DFT results

Compound; Space group; Case; Functional; E_f [eV atom⁻¹]; experiment
K3Bi2O2F5; Cmcm; no spin; r²SCAN; -2.42; -
MnK3F6; P2_1/c; -; r²SCAN+U; -2.99; -
BeAgF5; P4/n; -; r²SCAN; -2.12; -
LaGeRuO6; P-31m; -; r²SCAN; -2.13; -
Tm(OH)3 (thulium trihydroxide); Cc; -; optB86b-vdW; -2.04; -
AlInPt2Sc; P4_2/mnm; -; r²SCAN; -0.89; -
LuBiB2O6; P312; -; r²SCAN; -2.63; -
FeNa4O5; I4; -; r²SCAN+U; -1.44; -
Fe9Rh3Si4; P-43m; -; GGA-PBE; -0.38; -
GaSrCsF6; F-43m; -; GGA-PBE; -3.10; -
Fe2O3 (iron sesquioxide); C2/m; -; r²SCAN; -1.50; Fe2O3 (α, R-3c): formation enthalpy = -196.5 kcal/mol (298 K)
SnNaTeI; P4/nmm; -; r²SCAN+rVV10; -0.86; -
FeMnTl3S4; Cmm2; -; r²SCAN; -0.60; -
CoTeBr; P3m1; -; GGA-PBE; -0.25; -
TaW2; I4/mmm; -; GGA-PBE; -0.11; -
EuNiAl4; Pmma; -; r²SCAN; -0.49; -
Fe2NaO4; P-1; -; r²SCAN; -1.60; -
Y2Ir3Al; R-3m; -; r²SCAN; -0.98; -
Ta3Co8Be3; Fm-3m; no spin; r²SCAN; -0.11; -
Tl3TaTe4; I-43m; -; r²SCAN+rVV10; -0.35; -
NiMgI2; P3m1; -; r²SCAN+rVV10; -0.48; -
Zn2Ni2Mn; P4/m; -; r²SCAN; -0.23; -
V2Cr3O8; P1; -; r²SCAN; -2.49; -
CdLaLiAs2; P3m1; -; r²SCAN; -1.09; -
KNaTa2O6; Fm-3m; -; r²SCANh; -2.91; -
TaWOs3Ir3; P63/mmc; -; r²SCAN; -0.30; -
MnK4AsCl3; P4/nmm; -; GGA-PBE; -1.45; -
ilmenite-type TiSnO3; R-3; -; r²SCAN+rVV10; -2.59; -
HfFeCsTe4; Cm; -; r²SCAN; -0.74; -
Sn7In11Zn7P25; P1; -; r²SCAN; -0.31; -
V5S4; I4/m; -; GGA-PBE; -0.93; -
RhLaTe; Pnma; -; r²SCAN; -1.28; -